Calculated properties

Task: estimate the r²SCAN+rVV10 result for a Ta atom (in C8H24N4Ta; bonded to 4 N, and to 3 O of the surface) of the adsorbed product of the step O-H* + Ta(NMe2)5 → O-Ta(NMe2)4* + HNMe2 on HfO₂(001) (monoclinic, hydroxylated, bridging OH at 7.6 nm⁻²) (coverage 0.95 per nm²) (remark: the product may have lower forms).
Answer: shortest bond length Ta-N 2.03 Å, longest bond length Ta-N 2.36 Å, shortest bond length Ta-O (to the surface) 2.05 Å, longest bond length Ta-O (to the surface) 2.37 Å and height above the adsorbate-free surface's top heavy atom 1.2 Å